Q: What does DFT-LDA give for a neutral vacancy on the gallium sublattice (site 3 of 3) in intermetallic YFe6Ga6 [Immm, orthorhombic] (pure-element reservoirs, 26-atom supercell) (remark: doubtful: it includes the strain energy of another functional's geometry)?
A: The defect formation enthalpy ΔHf is 2.92 eV.

Q: What does HSE12s give for a neutral arsenic-on-aluminum antisite (site 1 of 3) in Al3Ga4AsSb6 [P1, triclinic] (supercell size: 42 atoms)?
A: The calculated highest occupied to lowest unoccupied eigenvalue gap is 0.000 eV, the total magnetic moment per cell is 0.002 Bohr magnetons and the maximum site-projected spin moment is 0.000 Bohr magnetons.